Calculations on a (001) slab of molybdenum chromium boride MoCrB$_{2}$ in I4$_{1}$md, #109 (ISPIN = 1) with LDA yield a γ$_{surf}$ of 3.54 J/m^2.

Calculations on the (111) Nowotny–Juza LiCdP surface with r2SCAN+rVV10 (remark: may be polar) yield a γ$_{surf}$ of 0.77 J/m^2.

Calculations on a (103) slab of platinum germanide Pt$_{11}$Ge$_{6}$ in P$\bar{4}$m2, #115 with r2SCAN yield a γ$_{surf}$ of 1.11 J/m^2.

Calculations on the (191) Ti$_{3}$AlGeSi$_{4}$ surface in Cmcm, #63 with r2SCAN yield a γ$_{surf}$ of 1.62 J/m^2.